Calculations on SrCd4Ge3 (P4/mmm) with HSE12s+SOC yield a calculated bandgap energy of 0.00 eV.
Calculations on orthorhombic Ca$_{2}$GeSe$_{4}$ (Cmmm) with GGA-PBEsol yield a lowest optical phonon frequency at Γ (imaginary shown as negative) of 46.02 1/cm, a reflectance at 589 nm of 20.93 %, a RI at 589 nm of 2.606, an extinction coefficient at 589 nm of 0.425, a RI at 193 nm of 1.643 and an extinction coefficient at 193 nm of 2.324.
Calculations on cubic SrVF$_{6}$ (Fm$\bar{3}$m) with LAK (remark: doubtful: it includes the strain energy of another functional's geometry) yield a formation energy of -3.62 eV per atom.
With r²SCAN, we obtain for hexagonal PdIn (P6/mmm) a crystal density of 9.046 g/cc, an average nearest-neighbor distance of 2.768 Å, a cell length a of 5.609 Å, a c of 4.471 Å and a smallest separation between any palladium atom and another atom of 2.760 Å.
With GGA-PBEsol, we obtain for Rh2Pt2Ni3Al7 (P4/mmm) an elastic stiffness coefficient c$_{33}$ of 221.5 GPa, an elastic stiffness coefficient c$_{44}$ of 111.2 GPa, a Voigt-Reuss-Hill Poisson ratio ν$_{VRH}$ of 0.345, a polycrystalline P-wave velocity of 5.638 km/s, a S-wave velocity of the polycrystalline material of 2.740 km/s and a Debye temperature (elastic) of 391.0 K.
With r²SCAN, we obtain for Mg2AgGaTe3Se (Cm) (Cm order with 50% unlike pairs) an energy difference ΔE with respect to the Cm arrangement having 67% dissimilar-atom pairs of 18.52 meV per atom.
With GGA-PBEsol, we obtain for trigonal YCu$_{3}$P$_{2}$ (P$\bar{3}$m1) a density of states within about 0.2 eV of the Fermi energy of 0.087 states/eV per atom.
With GGA-PBEsol, we obtain for Hf3ZrSb2As2 (P-3m1) (P-3m1 order with 20% unlike pairs) a calculated bandgap energy of 0.00 eV.
With PET-OMat-S (machine-learned potential), we obtain for Gd4MnFe3Si4 (I-42m) a formation energy of -0.59 eV per atom.
With SevenNet-0 (machine-learned potential), we obtain for NaCuC2 (P4/mmm) a lowest optical phonon frequency at Γ (imaginary shown as negative) of 80.83 1/cm.
Calculations on tetragonal AgIn$_{6}$Bi (P4/mmm) with GGA-PBEsol yield an average volume per atom of 25.0 A^3/atom.
Calculations on cubic ScHfCoNi (F$\bar{4}$3m) with optB86b-vdW yield a density of states within about 0.2 eV of the Fermi energy of 0.858 states/eV per atom and a mean Fermi speed of 4.095 10⁵ m/s.
With HISS, we obtain for orthorhombic manganese monoboride (Cmcm) (+3% biaxial strain in the (001) plane) a calculated bandgap energy of 0.00 eV. In experiments on unstrained MnB (Pnma), the band gap is 0 eV (a metal, no gap).
With GGA-PBEsol, we obtain for rhombohedral BaLa$_{2}$Ir (R$\bar{3}$m) (on the lattice of BaLa2Co) a Debye temperature (elastic) of 121.5 K.
Calculations on TiS3 (P21/m) (+1.5% shear strain between [010] and [001]) with HSE06+D3 yield a calculated bandgap energy of 1.05 eV. Experiment gives unstrained TiS3 (P21/m) a band gap of 1.3 eV.
With HSE06, we obtain for rhombohedral NaBrF$_{6}$ (R$\bar{3}$m) (remark: without LO-TO splitting) a highest phonon wavenumber at q = 0 (without LO–TO splitting) of 602 1/cm.
Calculations on triclinic C$_{5}$H$_{13}$N$_{3}$O$_{3}$ (P$\bar{1}$) (-2% biaxial strain in the (001) plane) with r²SCAN+rVV10 (remark: doubtful) yield an orientationally averaged effective hole mass (harmonic average) of 6.887 m₀.
Calculations on orthorhombic Sr$_{2}$Bi$_{2}$Se$_{7}$ (Imma) with GGA-PBEsol yield an average volume per atom of 29.9 A^3/atom.
With rev-vdW-DF2, we obtain for trigonal AlBNSb (P3m1) (at 6 GPa) an average volume per atom of 14.1 A^3/atom.
With HSE06, we obtain for monoclinic silver selenogallate (Cm) (remark: doubtful: it includes the strain energy of another functional's geometry) an energy difference ΔE with respect to the I$\bar{4}$2d ordered configuration of 153.9 meV per atom.
With B3PW91, we obtain for tetragonal CsNaZn$_{2}$P$_{2}$ (P4mm) a calculated minimum direct band gap of 1.685 eV.
With GGA-PBEsol, we obtain for orthorhombic Mn$_{2}$C (Pnnm) a magnetic moment of 0.98 μ_B/atom.
With r²SCAN, we obtain for orthorhombic Ta$_{5}$Nb$_{5}$Mn$_{2}$ (Pmm2) (Pmm2 order with 34% unlike pairs) a calculated bandgap energy of 0.00 eV.
Calculations on orthorhombic CrCo$_{2}$ (Cmcm) with PET-OMat-S (machine-learned potential) yield an average volume per atom of 10.6 A^3/atom.
Calculations on cubic Cd$_{3}$SbBr$_{3}$ (Pm$\bar{3}$m) with GGA-PBEsol yield a density of states within about 0.2 eV of the Fermi energy of 0.173 states/eV per atom, a Hill-averaged shear modulus G$_{H}$ of 18.36 GPa, a Hill-averaged Young's modulus of 48.75 GPa, an elastic stiffness coefficient c$_{11}$ of 90.58 GPa, an elastic stiffness coefficient c$_{12}$ of 25.29 GPa and an elastic stiffness coefficient c$_{44}$ of 12.24 GPa.
With r²SCAN, we obtain for FeCo2Ni2 (R3m) (+1.5% biaxial strain in the (0001) plane, other dimensions held) a magnetic moment of 1.57 μ_B/atom.
With PET-OMat-S+D3(BJ) (machine-learned potential), we obtain for trigonal antimony selenide bromide (P3m1) an average volume per atom of 29.6 A^3/atom.
Calculations on GdPd2Ga3 (P6/mmm) with SevenNet-l3i5 (machine-learned potential) (remark: without LO-TO splitting) yield a highest phonon wavenumber at q = 0 (without LO–TO splitting) of 268 1/cm.
With DSH, we obtain for CaIrO3-type aluminum(III) oxide a calculated bandgap energy of 8.01 eV. Measurements on Al2O3 (α, R-3c) find a band gap of 8.8 eV (300 K).
With GGA-PBEsol, we obtain for cubic Pb$_{2}$SnTiO$_{6}$ (Fm$\bar{3}$m) (+2.25% biaxial strain in the (001) plane) an orientationally averaged effective hole mass (harmonic average) of 0.467 m₀, a strain-induced change in total energy of 11.56 meV per atom and a mean in-plane stress σ$_{∥}$ (positive = tensile) of 6.484 GPa.
With HSE06, we obtain for hexagonal Y$_{3}$Pd$_{2}$In$_{3}$ (P$\bar{6}$2m) (-1.6% biaxial strain in the (0001) plane) an average volume per atom of 23.1 A^3/atom.
With MACE-MPA-0 (machine-learned potential), we obtain for hexagonal NbAg$_{2}$ (P6/mmm) a Hill-averaged shear modulus G$_{H}$ of 36.69 GPa, a Hill-averaged Young's modulus of 98.10 GPa, an elastic stiffness coefficient c$_{11}$ of 160.6 GPa, an elastic stiffness coefficient c$_{12}$ of 60.78 GPa, an elastic stiffness coefficient c$_{13}$ of 59.39 GPa and an elastic stiffness coefficient c$_{33}$ of 232.8 GPa.